Calculated properties

[r²SCAN+rVV10 with HSE06 band edges] C2/m Sb2AsS2(20-1) on Cmcm Sr2Ta2O7(010): barrier height for holes going from Sb2AsS2 to Sr2Ta2O7 = 2.55 eV, barrier height for electrons going from Sr2Ta2O7 to Sb2AsS2 = -1.20 eV
[r²SCAN+rVV10 with HSE06 band edges] P-3m1 Li2CeP2(10-11) on F-43m AlP(100): barrier height for holes going from Li2CeP2 to AlP = 0.14 eV, barrier height for electrons going from AlP to Li2CeP2 = -0.69 eV